Simulation summary

r2SCAN+U predicts that tetragonal LaNiO3 in I4/mcm has an ω_p of 2.95 eV, an rms electron group velocity at E_F of 5.70 ×10⁵ m/s, a product of resistivity and mean free path of 33.7 ×10⁻¹⁶ Ω m², an ω_p,min of 2.83 eV, a highest plasma frequency ω_p in any direction of 3.18 eV and a product of resistivity and electron mean free path along the most favourable axis of 28.9 ×10⁻¹⁶ Ω m².

r2SCAN+rVV10 predicts that tetragonal Rb4MnS4 in P42/nmc has an ω_p of 0.26 eV, an rms electron group velocity at E_F of 0.96 ×10⁵ m/s, a product of resistivity and mean free path of 754 ×10⁻¹⁶ Ω m², an ω_p,min of 0.13 eV, a highest plasma frequency ω_p in any direction of 0.30 eV and a product of resistivity and electron mean free path along the most favourable axis of 565 ×10⁻¹⁶ Ω m².

r2SCAN predicts that tetragonal Ca2MnNi4As3 in P-4m2 has an ω_p of 2.72 eV, an rms electron group velocity at E_F of 2.88 ×10⁵ m/s, a product of resistivity and mean free path of 20.3 ×10⁻¹⁶ Ω m², an ω_p,min of 2.55 eV, a highest plasma frequency ω_p in any direction of 2.80 eV and a product of resistivity and electron mean free path along the most favourable axis of 19.0 ×10⁻¹⁶ Ω m².

r2SCAN+rVV10 predicts that monoclinic Nb2PtS6 in C2/m has an ω_p of 2.21 eV, an rms electron group velocity at E_F of 5.49 ×10⁵ m/s, a product of resistivity and mean free path of 56.2 ×10⁻¹⁶ Ω m², an ω_p,min of 0.21 eV, a highest plasma frequency ω_p in any direction of 3.63 eV and a product of resistivity and electron mean free path along the most favourable axis of 21.3 ×10⁻¹⁶ Ω m².

r2SCAN predicts that Li6Au5Cd in Immm has an ω_p of 6.93 eV, an rms electron group velocity at E_F of 10.5 ×10⁵ m/s, a product of resistivity and mean free path of 11.3 ×10⁻¹⁶ Ω m², an ω_p,min of 6.32 eV, a highest plasma frequency ω_p in any direction of 7.36 eV and a product of resistivity and electron mean free path along the most favourable axis of 10.3 ×10⁻¹⁶ Ω m².

r2SCAN predicts that tetragonal Mg2Ag5Sn in I4/mmm has an ω_p of 6.73 eV, an rms electron group velocity at E_F of 10.4 ×10⁵ m/s, a product of resistivity and mean free path of 12.0 ×10⁻¹⁶ Ω m², an ω_p,min of 6.49 eV, a highest plasma frequency ω_p in any direction of 6.84 eV and a product of resistivity and electron mean free path along the most favourable axis of 11.4 ×10⁻¹⁶ Ω m².

r2SCAN predicts that tetragonal BaPdCuP2 in I-4m2 has an ω_p of 4.07 eV, an rms electron group velocity at E_F of 6.59 ×10⁵ m/s, a product of resistivity and mean free path of 19.7 ×10⁻¹⁶ Ω m², an ω_p,min of 4.01 eV, a highest plasma frequency ω_p in any direction of 4.20 eV and a product of resistivity and electron mean free path along the most favourable axis of 17.9 ×10⁻¹⁶ Ω m².

r2SCAN predicts that orthorhombic Ca12MgCu5 in Immm has an ω_p of 2.64 eV, an rms electron group velocity at E_F of 3.14 ×10⁵ m/s, a product of resistivity and mean free path of 24.4 ×10⁻¹⁶ Ω m², an ω_p,min of 2.51 eV, a highest plasma frequency ω_p in any direction of 2.72 eV and a product of resistivity and electron mean free path along the most favourable axis of 23.2 ×10⁻¹⁶ Ω m².